Computed values

When Mg4La4Li3CdIn4 [P-43m] is calculated with HSE06 hybrid DFT, the formation energy per atom is -0.40 eV per atom.
We ran DFT-LDA on Ag6PNbS8 [No. 115] (remark: doubtful: it includes the strain energy of another functional's geometry) and found that its formation energy per atom is -0.25 eV per atom.
We ran r²SCANh on C6H14N8NiO2 [No. 14] (at 4 GPa) and found that its calculated band-gap energy is 2.37 eV.
We ran DFT (PBEsol) on an atomically thin sheet of GeBiSbTe4 (+1.2% biaxial strain in its plane) (remark: doubtful) and found that its electron affinity χ is 4.97 eV.
We ran HSE06 hybrid DFT on ErZrBi [No. 129] and found that its calculated band-gap energy is 0.00 eV.
We ran r2SCAN meta-GGA on Nb2Cu [No. 140] and found that its density is 8.624 g cm⁻³, its nearest-neighbor distance averaged over all atoms is 2.588 Å, its cell length a is 6.302 Å, its lattice parameter c is 4.836 Å and its mean distance d_avg of the 10 nearest atoms from the Cu site is 2.622 Å.
We ran optB88-vdW on MoP2 (molybdenum diphosphide) [No. 12] (remark: doubtful: it includes the strain energy of another functional's geometry) and found that its formation energy per atom is -0.47 eV per atom.
We ran PET-OMat-S (machine-learned potential) on WCoFe6 [No. 69] and found that its B0 is 84 GPa.